Simulation summary

crystal & space group & case & method & remark & result & lab value \\
\hline
Zr36IrAl17C18 (zirconium iridium aluminum carbide) & P-6m2 & - & r2SCAN meta-GGA & - & ΔH_f -0.73 eV per atom & - \\
Mn(SO4)2 & P-3 & - & r2SCAN+U+rVV10 & - & shear modulus of elasticity 37 GPa; Young modulus 83 GPa & - \\
ZrMo3N3 & P4mm & - & r2SCAN meta-GGA & the magnetic order is undecided & net magnetization 0.00 μ_B/atom & - \\
LiScTi2O6 (lithium scandium titanium oxide) & R3 & - & r2SCAN meta-GGA & - & ρ_calc 3.84 g/cc; formation energy with respect to competing phases -6 meV per atom; cohesion energy 6.53 eV per atom & - \\
Nb15WC16 (niobium tungsten carbide) & Im-3m & W in dilute solid solution & r2SCAN meta-GGA & - & dopant heat of solution ΔH_sol 0.46 eV; dopant ΔH_sol at saturation 0.81 eV; impurity relaxation volume Ω_rel -2.0 Å^3; binding energy E_bind between a dopant atom and a vacancy 0.19 eV & - \\
Ag4Co3ReTe16 (silver cobalt rhenium telluride) & P-1 & (0 1 1)-oriented surface & r2SCAN+rVV10 & - & surface energy 0.57 J/m^2 & - \\
intermetallic Zr3Re5Os & R-3 & - & r2SCAN meta-GGA & - & incompressibility 268 GPa & - \\
Ti2Au2BN & P-3m1 & - & r2SCAN meta-GGA & - & net magnetization 0.00 μ_B/atom & - \\
Ce2Gd4NiO12 & P-1 & - & r2SCAN meta-GGA & - & incompressibility 159 GPa & - \\
intermetallic Li2Co3Al4 & I4/mmm & - & r2SCAN meta-GGA & - & ΔH_f -0.38 eV per atom & - \\
IrGaGe (iridium gallium germanide) & F-43m & - & r2SCAN meta-GGA & - & net magnetization 0.00 μ_B/atom & - \\
MgSn3Si2Te8 & R-3m & - & HSE06 hybrid DFT & - & calculated band gap E_g 0.00 eV & - \\
Na2HgSn2F12 & R-3 & - & r2SCAN+rVV10 & - & incompressibility 37 GPa & - \\
CaCu12Be5Ge6Se24 & C2 & - & HSE06 hybrid DFT & - & ΔH_f -0.51 eV per atom & - \\
ordered Hf1.5Ti0.5N & Amm2 & (0 1 0)-oriented surface & r2SCAN meta-GGA & - & surface energy 2.51 J/m^2 & - \\
CaY7Si8Te24 & R3 & - & r2SCAN+rVV10 & - & ΔH_f -0.87 eV per atom & - \\
ScZrRu2 & Fm-3m & (331) surface & r2SCAN meta-GGA & - & work function 3.78 eV & - \\
NiMn3Mo2N6 & R3m & - & r2SCAN meta-GGA & - & shear modulus of elasticity 127 GPa; Young modulus 326 GPa & - \\
Y2Be2SiO7 & P2_1 & - & r2SCAN meta-GGA & - & shear modulus of elasticity 93 GPa; Young modulus 235 GPa & - \\
DyPt3Si2 & C2/m & - & r2SCAN meta-GGA & - & ΔH_f -1.12 eV per atom & - \\
Ra5PS3 & P2/m & orbitals: P Ra S & r2SCAN+rVV10 & - & vacuum potential step across an isolated monolayer 0.00 eV; net magnetic moment per unit area of a freestanding monolayer 0 μB per nm² & - \\
ordered Rb0.5K0.5Ti2W5Bi & P4/nmm & - & r2SCAN+rVV10 & - & ρ_calc 11.28 g/cc; formation energy with respect to competing phases 69 meV per atom; cohesion energy 6.25 eV per atom; DOS at E_F 0.39 per eV per atom & - \\
NdYB2N4 & P1 & (1 0 0)-oriented surface & r2SCAN meta-GGA & - & surface energy 1.52 J/m^2 & - \\
intermetallic Y2Mg2Ni & I4/mmm & (0 0 1)-oriented surface & RPBE & relaxed again to a volume 11% larger than its try's & adsorption energy of atomic hydrogen at the GGA-RPBE level -1.05 eV; RPBE-calculated adsorption energy E_ads for CO -2.52 eV; ΔE(*H) − ΔE(*CO) (GGA-RPBE) 1.47 eV & - \\
Ba2CaO2I2 & I4/mmm & - & r2SCAN+rVV10 & - & ρ_calc 5.32 g/cc; formation energy with respect to competing phases 70 meV per atom; cohesion energy 4.84 eV per atom & - \\
PaMnGe (protactinium manganese germanide) & Pnma & elements: metals & r2SCAN meta-GGA & - & lowest energy change on exchanging the positions of two dissimilar atoms 1.82 eV & - \\
ZnSiP2 (zinc silicon diphosphide) & Pca2_1 & - & HSE06 hybrid DFT & - & ΔH_f -0.39 eV per atom & ZnSiP2 (I-42d): formation enthalpy = -0.321 eV/atom \\
CeSi (cerium monosilicide) & Cmcm & - & r2SCAN meta-GGA & - & ρ_calc 5.76 g/cc; formation energy with respect to competing phases -32 meV per atom; cohesion energy 5.08 eV per atom; DOS at E_F 0.95 per eV per atom & CeSi (Pnma): density = 5.67 g/cm³ (X-ray density) \\
Ca3(BO3)As & P6_3/mmc & - & HSE06 hybrid DFT & - & calculated band gap E_g 3.06 eV & - \\
intermetallic CsAg & Fm-3m & (1 0 0)-oriented surface & r2SCAN+rVV10 & - & electron affinity χ from a semilocal functional 2.45 eV; VBM depth below vacuum (semi-local functional) 3.52 eV & - \\
intermetallic Ti3Mo2Ru2 & R-3m & (21-37)-oriented surface & r2SCAN meta-GGA & - & surface energy 2.94 J/m^2 & - \\
ordered In0.5Al0.5As & Pna2_1 & (1 1 0)-oriented surface & r2SCAN+rVV10 & - & surface energy 0.75 J/m^2 & - \\